formula & symmetry & case & functional & remark & result \\
\hline
trigonal KCdBiCl$_6$ (potassium cadmium bismuth chloride) & P312, No. 149 & (11-20) surface plane, 13.8 Å thick layer & hybrid DFT (HSE06) & - & computed smallest direct gap 4.706 eV \\
tetragonal VNi$_2$Si$_3$ (vanadium nickel silicide) & P-4m2, No. 115 & Si-site Bi (site 1 of 3), 16.7% Bi-doped & DFT-PBEsol & doubtful: the average over energy may be far from the value at the Fermi level itself, and can even change the other way & density of states within about 0.4 eV of the Fermi level 0.718 states/eV per atom \\
rhombohedral MnZrO$_3$ (manganese zirconium oxide) & R3c, No. 161 & neutral Zr-on-Mn antisite defect, 40 atoms/cell & DFT (r2SCAN) & - & computed widest gap near the Fermi level 1.767 eV; computed gap between filled and empty levels 0.000 eV \\
orthorhombic TaCo$_2$B$_4$ (tantalum cobalt boride) & Immm, No. 71 & (100) surface plane, 7.6 Å thick layer & hybrid DFT (HSE06) & - & computed band gap 0.0 eV \\
tetragonal Hf$_4$SnGe (hafnium tin germanide) & P4/mcc, No. 124 & (101) surface plane, 8.4 Å thick layer & optPBE-vdW & doubtful: it includes the strain energy of another functional's geometry & surface energy 1.7 J/m2 \\
orthorhombic CaAgGe$_2$ (calcium silver germanide) & Pnma, No. 62 & (001) surface plane, 11.1 Å thick layer & MACE-MPA-0 (machine-learned potential) & - & surface energy 0.4 J/m2 \\
Pd$_2$AsTe & - & (11-20)-oriented slab, roughly 8 angstroms thick & TM & - & density of states within about 0.2 eV of the Fermi level 0.459 states/eV per atom \\
rhombohedral CaLaFe$_2$O$_6$ (calcium lanthanum iron oxide) & R32, No. 155 & neutral Fe vacancy, 40 atoms/cell & BEEF-vdW & - & net spin moment of the cell 24.48 μB; largest spin moment on one atom 3.094 μB \\